First-principles data

Within HSE06, a •Ge≡Si3 dangling-bond center close to the SiO2/relaxed Si0.75Ge0.25(001) interface (0.6 Å from interface 2 on the Si0.75Ge0.25 side) (remark: one site in one model; this method failed its lab check on Si and SiC) is found to have a U_eff = E(q+1) + E(q−1) − 2E(q) at q = 0 of 0.65 eV.
one N atom replacing one O atom in amorphous In-Zn oxide (In:Zn atomic ratio 1:3) (O site, d(O–Zn) = 1.95, 1.99, 2.04 Å and d(O–In) = 2.08 Å in the defect-free cell) was studied in r2SCAN (remark: a learned potential made the glass; not checked against measurements, and a related check on crystals missed; a single hole may be bound too weakly; one site in one model; may include the glass's own relaxation), where its effective electron–electron correlation energy U equals 0.07 eV.
interstitial O in amorphous In2O3 (at a site where it rests at charge 0 as a peroxide ion, with O bonded to In at 2.21 Å, In at 2.45 Å, In at 2.57 Å, and O bonded to In at 2.18 Å, In at 2.23 Å) was studied in HISS (remark: a learned potential made the glass; not checked against measurements, and a related check on crystals missed; a single hole may be bound too weakly; one site in one model; a lower form of another sort isn't counted), where its effective electron–electron correlation energy U equals -1.39 eV.
interstitial O in amorphous In-Ga-Zn oxide (In:Ga:Zn = 1:1:2) (at a site where it rests at charge 0 as a peroxide ion, with O bonded to Ga at 1.94 Å, Zn at 1.98 Å, Zn at 2.24 Å, and O bonded to Zn at 2.09 Å, Zn at 2.22 Å) was studied in HSE06 (remark: a learned potential made the glass; not checked against measurements, and a related check on crystals missed; a single hole may be bound too weakly; one site in one model), where its effective electron–electron correlation energy U equals -0.83 eV.
N on O's site in amorphous In-Ga oxide (In:Ga = 3:1) (at an O site originally bonded to In at 2.06 Å, In at 2.07 Å, In at 2.10 Å) was studied in HSE06 (relaxed in HSE06) (remark: a learned potential made the glass; not checked against measurements, and a related check on crystals missed; one site in one model), where its effective electron–electron correlation energy U equals 0.70 eV.
Within HSE06, one N atom replacing one O atom in amorphous In-Ga oxide (In:Ga atomic ratio 1:1) (O site, d(Ga–O) = 1.85, 1.88, 2.04 Å in the defect-free cell) (remark: a learned potential made the glass; not checked against measurements, and a related check on crystals missed; a single hole may be bound too weakly; one site in one model) is found to have an effective electron–electron correlation energy U of -0.61 eV.
an O vacancy near the interface of amorphous HfO2 on amorphous Al2O3 (5.1 Å into the amorphous Al2O3 from interface 2, at a site bonded to 3 Al) was studied in HISS (remark: one site in one model; not converged with the cell's size; a lower structure may be missing; the same calculation in HSE06 missed its lab check), where its U_eff = E(q+1) + E(q−1) − 2E(q) at q = +1 equals -0.18 eV.
Within HSE06, O interstitial in low-density amorphous InGaZnO4 (4.75 g/cm³) (at a site where it rests at charge 0 as a peroxide ion, with O bonded to Ga at 1.84 Å, and O bonded to Zn at 1.90 Å, In at 2.18 Å) (remark: a learned potential made the glass; not checked against measurements, and a related check on crystals missed; a single hole may be bound too weakly; one site in one model) is found to have an effective electron–electron correlation energy U of -0.81 eV.
Within HISS, N on O's site in amorphous Ga-Zn oxide (Ga:Zn = 1:1) (at an O site originally bonded to Ga at 1.92 Å, Ga at 1.96 Å, Zn at 2.00 Å, Zn at 2.21 Å) (remark: a learned potential made the glass; not checked against measurements, and a related check on crystals missed; a single hole may be bound too weakly; one site in one model) is found to have an effective electron–electron correlation energy U of 0.32 eV.
interstitial O in amorphous In-Ga-Zn oxide (In:Ga:Zn = 1:3:2) (at a site where it rests at charge 0 as a peroxide ion, with O bonded to Ga at 1.92 Å, Zn at 2.12 Å, and O bonded to Ga at 1.89 Å, Zn at 2.00 Å) was studied in DD-PBE0 (remark: a learned potential made the glass; not checked against measurements, and a related check on crystals missed; a single hole may be bound too weakly; one site in one model), where its effective electron–electron correlation energy U equals -0.77 eV.
Within TASK, an O vacancy near the interface of monoclinic HfO2(001) on amorphous SiO2 (4.8 Å into the amorphous SiO2 from interface 1, at a site bonded to 2 Si) (remark: one site in one model; the same calculation in HSE06 missed its lab check) is found to have a U_eff = E(q+1) + E(q−1) − 2E(q) at q = +1 of -0.38 eV.
Within TASK, an O vacancy near the interface of amorphous ZrO2 on amorphous Al2O3 (1.8 Å into the amorphous ZrO2 from interface 1, at a site bonded to 4 Zr) (remark: one site in one model; a lower structure may be missing; the same calculation in HSE06 missed its lab check) is found to have a U_eff = E(q+1) + E(q−1) − 2E(q) at q = +1 of 0.15 eV.
an O vacancy near the SiO2/Si0.5Ge0.5(001) interface, Si0.5Ge0.5 coherently strained to Si (0.7 Å from interface 2 in a-SiO2, coordinated by 2 Si) was studied in r2SCAN (remark: one site in one model; includes a wider rearrangement of the stack; the carrier is trapped on other atoms nearby; the same calculation in HSE06 missed its lab check), where its U_eff = E(q+1) + E(q−1) − 2E(q) at q = 0 equals 4.11 eV.
an O vacancy near the interface of an amorphous SiO2 layer on a MoS2 monolayer (2.7 Å from interface 1 in a-SiO2, coordinated by 2 Si) was studied in HSE06+D3(BJ) (remark: one site in one model; not converged with the cell's size; this method missed its lab check), where its U_eff = E(q+1) + E(q−1) − 2E(q) at q = +1 equals -0.78 eV.
an interstitial O2 molecule in amorphous In-Zn oxide (In:Zn = 5:1) (at a site beside a void where it rests at charge 0 as a triplet O2 molecule, with O bonded to no metal, and O bonded to In at 2.46 Å) was studied in HSE06 (relaxed in HSE06) (remark: a learned potential made the glass; not checked against measurements, and a related check on crystals missed; one site in one model), where its effective electron–electron correlation energy U equals 0.54 eV.
an interstitial O2 molecule in amorphous In-Ga-Zn oxide (In:Ga:Zn = 1:4:1) (site: beside a void, form at q = 0: triplet O2, metal bonds: none on the first O, In at 2.62 Å on the second O) was studied in DD-PBE0 (remark: a learned potential made the glass; not checked against measurements, and a related check on crystals missed; one site in one model; includes a lasting rearrangement of the glass), where its effective electron–electron correlation energy U equals 0.51 eV.